Calculated properties

Crystal	Space group	Case	Functional	Remark	Result
clean Ru(0001)	-	one impact of a neutral 50 eV Ar atom, incident along the normal, on a line that passes 1.49 Å from Ru at the top and 1.54 Å from Ru at the top, slab at 0 K, depths below the host's highest atom, negative above it	r²SCAN molecular dynamics	one trajectory, not a mean	potential energy change at 29 fs 23.68 eV; potential energy change at 86 fs 31.77 eV; potential energy change at 155.6 fs 29.21 eV; potential energy change at 220.6 fs 21.95 eV; potential energy change at 261.3 fs 18.50 eV; potential energy change at 303.7 fs 18.22 eV
Pt	Fm-3m	step along [010] on the (100) surface, unreconstructed, one layer high, from the vicinal (701) surface with terraces 13.7 Å wide	LDA on rescaled PBEsol geometries	the same calculation in r2SCAN+rVV10 missed its lab check	step energy per repeat unit along the edge 269 meV; ledge energy per unit length 69.0 meV/Å